Formula  System  Method  Kinetic energy of Al along the surface normal at t = 5.74 fs [eV]  Kinetic energy of Al along the surface normal at t = 12.86 fs [eV]  Kinetic energy of Al along the surface normal at t = 20.32 fs [eV]  Kinetic energy of Al along the surface normal at t = 30.25 fs [eV]  Kinetic energy of Al along the surface normal at t = 40.91 fs [eV]  Kinetic energy of Al along the surface normal at t = 50.21 fs [eV]
pristine Al(100) after an uptake of 12.6 F atoms nm⁻²  recoil ejection of Al from the surface, kick along the outward normal to the Al atom, which has 6 Al-F and 2 Al-Al bonds to the surface and lies 1.16 Å below the highest atom, 1.27 nm² cell at 0 K, one trajectory after a recoil of 13.11 eV  r²SCAN molecular dynamics  10.43  5.57  4.56  3.70  3.41  3.07